r2SCAN predicts that Ni3Cu in #59 (remark: metallic, and in good metals electrons carry most of the heat) has a bulk modulus divided by modulus of rigidity of 2.53, a speed of sound (longitudinal) of 5.80 km/s, a shear-wave speed cs of 2.95 km/s, a Debye velocity of 3.31 km/s, a θD of 446 K and a minimum phonon thermal conductivity of 1.3 W/(m K).
r2SCAN predicts that Ca2Pt2In3Ga in #8 has a Fermi-level density of states of 0.39 per eV per atom.